First-principles data

When an O atom (bonded to 3 Hf at 2.00 to 2.20 Å; 3.5 Å from the defect's centre; 4.3 Å into the amorphous HfO2 from the interface) at interstitial H (charge -1; 3.0 Å into the amorphous HfO2 from the interface) in a stack of amorphous HfO2 film on amorphous SiO2 is calculated with PBEsol ΔSCF on HSE06 geometries (remark: atoms' shifts narrowly missed their lab check; one small model of the interface), the ΔEB(O 1s) relative to the same atom in the defect-free system is -0.13 eV, the initial-state O 1s binding energy shift relative to the same atom in the defect-free structure is -0.13 eV and the final-state relaxation contribution to the O 1s BE shift vs. the same atom with no defect is 0.00 eV.
When an O atom (neighbours Zn at 2.03 Å (which has 5 O), In at 2.16 Å (5 O), Zn at 2.17 Å (5 O), In at 2.27 Å (5 O); 2.69 Å from the defect) at interstitial H (charge -1; as H on metal; nearest metals In at 1.9 Å, In at 2.0 Å, Zn at 3.3 Å, Zn at 3.3 Å and Ga at 3.3 Å) in a-InGaZnO4 is calculated with HSE06 ΔSCF on r2SCAN geometries (remark: not checked against measurements; a learned potential made the glass; usually not the lowest form at this charge; without the cell's charged background, about 0.2 eV higher per unit of positive charge), the XPS chemical shift ΔEb of the O 1s level relative to its mean in the defect-free film is -0.92 eV.
We ran r2SCAN ΔSCF on HSE06 geometries on an O atom (bonded to 2 Si at 1.63 to 1.66 Å with an angle of 121°; 1.0 Å into the amorphous Si3N4 from the interface) in a stack of SiO2-on-Si3N4 structure (remark: atoms' shifts narrowly missed their lab check; one small model of the interface; includes this model's interface dipole) and found that its O 1s binding energy shift relative to the average inside the amorphous SiO2 is -0.58 eV.
We ran r2SCAN ΔSCF on Se replacing O in monoclinic HfO2 (P21/c) (charge 0, on the O site with 3 Hf at 2.04 to 2.14 Å, atom: O with 3 Hf at 2.03 to 2.29 Å, 2.8 Å from the defect) (remark: such values missed their lab check) and found that its O 1s BE shift referenced to the same crystallographic site in the pristine host is -0.40 eV, its O 1s core-level binding energy shift relative to the average over O sites in the perfect crystal is -0.64 eV, its O 1s initial-state CLS vs. the equivalent site in defect-free bulk is -0.24 eV and its ΔEB(O 1s) due to final-state effects (vs. the same site in the pristine host) is -0.16 eV.
When an O atom (in a molecule with no bond to the surface; bonded to H and C; accepting 2 H bonds from O, donating an H bond to O) of intact adsorbed EtOH on α-cristobalite SiO2(101) surface with 4.9 single silanol groups per nm² (adsorption density 0.61 nm⁻²) is calculated with PBEsol ΔSCF on r2SCAN+rVV10 geometries (remark: not checked against measurements), the core-level O 1s binding-energy shift (relative to O bonded to H and C in gaseous EtOH) is 0.14 eV.
We ran r2SCAN ΔSCF on r2SCAN+rVV10 geometries on an O atom (in O3Ru; bonded to Ru, and to 2 Si of the surface; one of 2 alike) of reacted RuO4 (split into O2Ru (on Si) and 2 × O (on Si)) on OH- and H-passivated Si(100)-2×1 (one of each per dimer, OH lining one side of the row and H the other) (adsorption density 0.85 nm⁻²) (remark: not checked against measurements; other products may be lower) and found that its O 1s binding energy shift relative to O bonded to Ru in gas-phase RuO4 is -3.33 eV, its initial-state part of BE(O 1s) − BE(1s of Ru-bonded O in RuO4 gas) is -1.79 eV and its final-state term of ΔBE(O 1s) vs. gas-phase RuO4 (reference O bonded to Ru) is -1.54 eV.
When an O atom (neighbours Ga at 1.82 Å (which has 4 O), In at 2.08 Å (5 O), In at 2.23 Å (6 O); 3.39 Å from the defect) at an O vacancy (charge 0; the missing O was bonded to 3 In and 1 Zn; nearest metals Zn at 1.7 Å, In at 1.8 Å, In at 2.2 Å, In at 2.6 Å and Zn at 3.5 Å) in amorphous In-Ga-Zn oxide (In:Ga:Zn = 2:1:1) is calculated with HSE06 ΔSCF on r2SCAN geometries (remark: not checked against measurements; a learned potential made the glass), the XPS chemical shift ΔEb of the O 1s level relative to its mean in the defect-free film is 0.13 eV.
When an O atom (neighbours Ga at 1.88 Å (which has 5 O), Ga at 1.91 Å (5 O), In at 2.02 Å (5 O); 2.51 Å from the defect) at an O vacancy holding one H (charge -1; as H on metal; the missing O was bonded to 2 In and 2 Ga; nearest metals Ga at 1.9 Å, Ga at 2.4 Å, In at 2.5 Å, In at 2.6 Å and In at 2.7 Å) in amorphous In-Ga-O with In:Ga = 1:2 is calculated with HSE06 ΔSCF on r2SCAN geometries (remark: not checked against measurements; a learned potential made the glass; metals trap two of the electrons, and in HSE06 such forms are almost never as stable as charge +1; without the cell's charged background, about 0.2 eV higher per unit of positive charge), the XPS chemical shift ΔEb of the O 1s level relative to its mean in the defect-free film is -0.25 eV.
We ran HSE06 ΔSCF on r2SCAN geometries on C replacing O in ordered Hf0.5Zr0.5O2 (Pc) (polar orthorhombic phase, Hf and Zr in alternate (001) planes, charge +2, on the O site with 2 Hf at 2.12 to 2.24 Å and 2 Zr at 2.15 to 2.26 Å, atom: O with 1 C at 1.50 Å, 2 Zr at 2.14 to 2.35 Å and 1 Hf at 2.26 Å, 1.5 Å from the defect) (remark: such values missed their lab check) and found that its O 1s BE shift referenced to the same crystallographic site in the pristine host is 1.98 eV and its O 1s core-level binding energy shift relative to the average over O sites in the perfect crystal is 1.75 eV.
We ran HSE06 ΔSCF on r2SCAN geometries on an O atom (of a hydroxyl; neighbours In at 2.22 Å (which has 4 O), In at 2.28 Å (5 O), In at 2.47 Å (6 O); H at 0.980 Å; 0.98 Å from the defect) at an O vacancy holding two H (charge +2; as one H on metal and a hydroxyl; the missing O was bonded to 4 In; nearest metals In at 2.0 Å, In at 2.1 Å, In at 2.7 Å, In at 2.8 Å and In at 3.8 Å) in a-In2O3 (remark: a learned potential made the glass; without the cell's charged background, about 0.2 eV higher per unit of positive charge) and found that its XPS chemical shift ΔEb of the O 1s level relative to its mean in the defect-free film is 1.80 eV.